{"compound": "the reaction RuCl2(CO)* → RuCl2* + CO* on Al/Ru-terminated RuAl(110)", "method": "rev-vdW-DF2", "remark": "the saddle has no imaginary mode on a rigid slab; the saddle is mainly another motion than the bond's breaking", "Ru-C separation at the saddle point for the dissociating bond [Å]": 2.96, "q_Bader(ads) at the TS [e]": -1.82, "ZPE correction to E_a,fwd [eV]": 0.00}